First-principles data

A C atom (in C3H6O; bonded to 3 H and C; one of 2 alike) of reacted acetone (turned into C4H9O (with CH3 from the slab, on Si)) on α-cristobalite SiO2(101) slab terminated by 2.4 Me3SiO and 2.4 OH groups per nm² of surface (adsorbate coverage of 0.61 per nm²) was studied in r2SCAN+rVV10 (remark: one of several forms of this termination; other products may be lower), where its carbon–hydrogen bond length equals 1.09 Å, its d(C–C) equals 1.52 Å and its perpendicular height above the outermost heavy atom of the adsorbate-free substrate equals -1.2 Å.